DFT results

C2N3Ti5 (space group C2/m), O substitutional on C, 1 in 6
functional: DFT-PBE
ΔE_sub: -3.41 eV

Mg2O7Zn5 (space group R3m), Al substitutional on Mg (site 2 of 2), 1 in 6
functional: DFT (LDA)
remark: doubtful: it includes the strain energy of another functional's geometry
ΔE_sub: -0.03 eV

4H-lead(II) iodide, Bi substitutional on Pb, 1 in 8
functional: PBE+D3
remark: doubtful: it includes the strain energy of another functional's geometry
ΔE_sub: 1.95 eV

CHf2N3Zr2 (space group R3m), Sc substitutional on Zr (next to 3 C and 3 N), 1 in 8
functional: DFT-PBEsol
ΔE_sub: -0.04 eV

GeO4Si (space group I41md), Sn substitutional on Ge, 1 in 6
functional: SCAN
remark: doubtful: it includes the strain energy of another functional's geometry
ΔE_sub: 1.14 eV

Au5Cd8 (space group I-43m), Zn substitutional on Au (13-fold site), 1 in 10
functional: DFT (r2SCAN)
remark: doubtful
ΔE_sub: 0.27 eV

TaNbP2 (space group Imm2), Ge substituting for P (next to 4 Nb and 2 Ta), under +0.5% of biaxial strain in the (010) plane ({100} on the underlying tetragonal axes), 1 in 18
functional: DFT-PBEsol
remark: doubtful: it includes the strain energy of another functional's geometry
ΔE_sub: 1.75 eV

GePd2Pt2Si3 (space group Pm), Al substitutional on Ge, 1 in 4
functional: DFT (r2SCAN)
remark: doubtful: it includes the strain energy of another functional's geometry
ΔE_sub: -1.19 eV

AsGaInP (space group R3m), Si substitutional on P, 1 in 7
functional: DFT-PBE
ΔE_sub: 1.77 eV

WC (space group Immm), Ge substituting for C, under -1.5% of biaxial strain in the (110) plane, 1 in 16
functional: DFT-PBEsol
ΔE_sub: 3.65 eV

Al2MnNi3 (space group P4/mmm), Fe substitutional on Ni (next to 8 Al), 1 in 12
functional: SevenNet-0 (machine-learned potential)
ΔE_sub: 0.27 eV

Ge5Si7 (space group P3m1), P substitutional on Si (site 4 of 7), 1 in 21
functional: DFT-PBE
ΔE_sub: 0.45 eV